Simulation summary

GaNiSc2 (110) [No. 123], film thickness 6.8 Å by r2SCAN+rVV10 (remark: doubtful) -> N(E) within ~0.2 eV of EF 0.644 states/eV per atom
beta-Al2O4Sr [No. 173], N on the O site (NO) (site 2 of 4), 1 of 24 replaced by HSE -> theoretical E_LUMO − E_HOMO 3.097 eV, net spin magnetisation per cell 1 μB, largest local spin magnetic moment μ_spin 0.636 μB